nickel dithiocyanate (C2/m, no. 12) by HSE → calculated band gap of the monolayer 2.93 eV